Computed values

Calculations on a full inhibitor layer of pinacolborane (bound by HBpin → HBpin*) on pristine TiN(100) (1.78 nm² surface unit cell, packing density 2.2 molecules/nm²) with optB88-vdW//r2SCAN+rVV10 (remark: r2SCAN+rVV10 missed its lab check on layers' densities and losses; its electronic state is in doubt) yield an average ΔE of reaction per molecule of -1.73 eV.
With r2SCAN+rVV10, we obtain for a full inhibitor layer of diethyl disulfide (bound by Et2S2 → 2 C2H5S*) on bare Cu(111) (1.48 nm² cell, 2.7 molecules per nm²) (remark: this method missed its lab check on layers' densities and losses) an average ΔE of reaction per molecule of -2.92 eV.
Calculations on a full inhibitor layer of aniline (bound by aniline → C6H6N* + ½ H2) on W(110), with half a layer of O in threefold hollows (2×1) (1.70 nm² cell, 3.5 molecules per nm²) with RPBE//r2SCAN+rVV10 (remark: r2SCAN+rVV10 missed its lab check on layers' densities and losses) yield an average ΔE of reaction per molecule of 0.24 eV.
Calculations on a full inhibitor layer of (dimethylamino)trimethylsilane (bound by SiMe3(NMe2) → SiC5H14N* + ½ H2) on clean Rh(111) (0.99 nm² surface unit cell, packing density 2.0 molecules/nm²) with RPBE//r2SCAN+rVV10 (remark: r2SCAN+rVV10 missed its lab check on layers' densities and losses; its electronic state is in doubt) yield an average ΔE of reaction per molecule of 1.60 eV.
Calculations on a full inhibitor layer of (dimethylamino)trimethylsilane (bound by SiMe3(NMe2) + H* → SiC3H9* + C2H7N) on hydroxylated monoclinic HfO2(-111), with 2.3 terminal OH and 2.3 bridging OH per nm² (1.31 nm² cell, 3.1 molecules per nm²) with optB88-vdW//r2SCAN+rVV10 (remark: r2SCAN+rVV10 missed its lab check on layers' densities and losses) yield an average ΔE of reaction per molecule of -1.03 eV.
Calculations on a full inhibitor layer of butanethiol (bound by BuSH + OH* → C4H9S* + H2O) on GaN(0001) with θ(OH) = 0.75 and θ(H₂O) = 0.25 per top-layer Ga atom (1.05 nm² surface unit cell, packing density 2.9 molecules/nm²) with rev-vdW-DF2//r2SCAN+rVV10 (remark: r2SCAN+rVV10 missed its lab check on layers' densities and losses; another form might fill its gaps; the slab has a lower form; this layer may not form) yield an average ΔE of reaction per molecule of -0.07 eV.
Calculations on a full inhibitor layer of acetic acid (bound by AcOH → C2H3O2* + ½ H2) on bare cubic TaN(100), distorted (1.54 nm² surface unit cell, packing density 5.2 molecules/nm²) with r2SCAN+rVV10 (remark: this method missed its lab check on layers' densities and losses; its electronic state is in doubt; r2SCAN+rVV10's magnetism here may be an artefact) yield an average ΔE of reaction per molecule of -3.37 eV.
With optB88-vdW//r2SCAN+rVV10, we obtain for a full inhibitor layer of butanethiol (bound by BuSH → C4H9S* + ½ H2) on clean Ta(110) (1.23 nm² surface unit cell, packing density 5.7 molecules/nm²) (remark: r2SCAN+rVV10 missed its lab check on layers' densities and losses) an average ΔE of reaction per molecule of -2.77 eV.
Calculations on a full inhibitor layer of aniline (bound by aniline → C6H6N* + ½ H2) on Mo(110) + (2×1)-O(3-fold hollow) at θ = 1/2 (1.82 nm² surface unit cell, packing density 3.9 molecules/nm²) with rev-vdW-DF2//r2SCAN+rVV10 (remark: r2SCAN+rVV10 missed its lab check on layers' densities and losses) yield an average ΔE of reaction per molecule of -1.10 eV.
With optB88-vdW//r2SCAN+rVV10, we obtain for a full inhibitor layer of (dimethylamino)trimethylsilane (bound by SiMe3(NMe2) → SiC5H14N* + ½ H2) on clean Ir(111) (1.59 nm² surface unit cell, packing density 1.9 molecules/nm²) (remark: r2SCAN+rVV10 missed its lab check on layers' densities and losses) an average ΔE of reaction per molecule of -0.98 eV.
With r2SCAN+rVV10, we obtain for a full inhibitor layer of butanethiol (bound by BuSH → C4H9S* + ½ H2) on clean Ru(10-10) (0.92 nm² surface unit cell, packing density 6.5 molecules/nm²) (remark: this method missed its lab check on layers' densities and losses; its electronic state is in doubt) an average ΔE of reaction per molecule of -2.24 eV.
Calculations on a full inhibitor layer of pyridine (bound by pyridine → pyridine*) on disordered RuO₂ layer on Ru(0001), with 3.8 OH per nm² (a model of ruthenium's native oxide) (1.57 nm² surface unit cell, packing density 1.9 molecules/nm²) with rev-vdW-DF2//r2SCAN+rVV10 (remark: r2SCAN+rVV10 missed its lab check on layers' densities and losses; its electronic state is in doubt; one more molecule would fit; one patch of a glass that a learned potential made) yield an average ΔE of reaction per molecule of -1.31 eV.